Simulation summary

Rh(cod)Cp adsorbed on Rh(111) precovered with 5.1 H per nm², 1.57 nm² cell, cod: 1,5-cyclooctadiene
functional: rev-vdW-DF2
smallest bond length between C of the adsorbate and Rh of the surface: 2.15 Å
longest intra-adsorbate Rh-C bond length: 2.39 Å
max. C-C bond length (adsorbate): 1.54 Å

CHCHCHCHC on Al/Rh-terminated RhAl(110)
functional: rev-vdW-DF2
smallest bond length between C of the adsorbate and Rh of the surface: 2.02 Å
smallest bond length between C of the adsorbate and Al of the surface: 2.15 Å
smallest bond length between H of the adsorbate and Rh of the surface: 1.94 Å
max. C-C bond length (adsorbate): 1.42 Å
longest intra-adsorbate C-H bond length: 1.16 Å

CHNH on Si-terminated RhSi(011) in the MnP structure, indexed with b < a < c
functional: rev-vdW-DF2
smallest bond length between C of the adsorbate and Rh of the surface: 2.00 Å
smallest bond length between N of the adsorbate and Si of the surface: 1.84 Å
C-H bond length of the adsorbed species: 1.10 Å
C-N bond length of the adsorbed species: 1.32 Å
N-H bond length of the adsorbed species: 1.02 Å